Computed values

At the SevenNet-l3i5+D3(BJ) (machine-learned potential) level, Zn₂Hg₂S₃Se in Pmm2 (-1.6% [100] uniaxial strain) shows an E_strained − E_unstrained of 0.896 meV per atom and a uniaxial stress (tension positive) of -0.784 GPa.